Q: What does r²SCAN+rVV10 give for S replacing Se (SSe) in monoclinic diarsenic triselenide (#12) (Wyckoff position 4i, 3-fold coordinated by As, average bond length 2.64 Å)?
A: The r_min(S–As), charge state q = -2 is 2.32 Å and the distance of the S atom from the lattice site, charge -2 is 0.28 Å.